DFT results

ordered Ba₀.₂Sr₀.₃Ca₀.₅ [C2/c] | DFT (r2SCAN) | nearest neighbours (Ca–Ca) 3.81 Å | nearest neighbours (Sr–Ca) 3.94 Å | nearest neighbours (Ba–Ca) 3.96 Å
RuSiZn₂ [P6₃/mmc] | DFT (r2SCAN) | nearest neighbours (Ru–Si) 2.30 Å | nearest neighbours (Zn–Zn) 2.55 Å
tricalcium arsenate [R-3m] | DFT (r2SCAN) | nearest neighbours (As–O) 1.67 Å | nearest neighbours (Ca–O) 2.21 Å
AmCl3·6H2O [P2/c] | r2SCAN+rVV10 | nearest neighbours (O–H) 0.97 Å | nearest neighbours (H–Cl) 2.15 Å | nearest neighbours (Am–O) 2.43 Å
KNbO3 [Pm-3m] | DFT (r2SCAN) | nearest neighbours (Nb–O) 2.00 Å | nearest neighbours (K–O) 2.83 Å
CoGaPtTi [F-43m] | DFT (r2SCAN) | nearest neighbours (Co–Ga) 2.63 Å | nearest neighbours (Ti–Pt) 2.63 Å
In₄Sc₃Ti [P4/mmm] | DFT (r2SCAN) | nearest neighbours (Ti–In) 3.03 Å | nearest neighbours (In–In) 3.13 Å | nearest neighbours (Sc–Sc) 3.13 Å
Mo2Pd3Pt4 [C2/m] | DFT (r2SCAN) | nearest neighbours (Mo–Pd) 2.71 Å | nearest neighbours (Pd–Pt) 2.71 Å | nearest neighbours (Pt–Pt) 2.74 Å
Nb₃Ta₄Ti₄ [C2/m] | DFT (r2SCAN) | nearest neighbours (Ta–Nb) 2.77 Å | nearest neighbours (Ti–Nb) 2.78 Å | nearest neighbours (Ti–Ta) 2.83 Å
Rb2AsCl5 [I4mm] | r2SCAN+rVV10 | nearest neighbours (As–Cl) 2.19 Å | nearest neighbours (Rb–Cl) 3.41 Å
IrMnVZn [F-43m] | DFT (r2SCAN) | nearest neighbours (Mn–Zn) 2.61 Å | nearest neighbours (V–Ir) 2.61 Å | nearest neighbours (V–Mn) 2.61 Å
C7H7N5O2S [P-1] | r2SCAN+rVV10 | nearest neighbours (H–N) 1.01 Å | nearest neighbours (C–H) 1.08 Å | nearest neighbours (N–N) 1.12 Å | nearest neighbours (C–N) 1.32 Å | nearest neighbours (C–C) 1.39 Å | nearest neighbours (O–S) 1.44 Å